Calculated properties

proton bound to O at the head-to-tail 90° domain wall on (011) in polar orthorhombic (Pca21) Hf0.5Zr0.5O2, a twin that exchanges b and c, by the operation (a,c,b), cations ordered in planes that alternate along a, charge +1, defect at (0.25, 0.75, 0.75) of the non-polar parent's cell, 3-fold O site, one defect per 75 Å² of wall by PBEsol on r2SCAN+rVV10 geometries (remark: not checked against measurements; the periodic cell distorts the wall's potential step; uncorrected for its images' field, which can attract the wall) -> absolute difference in defect energy between the two domains 0.001 eV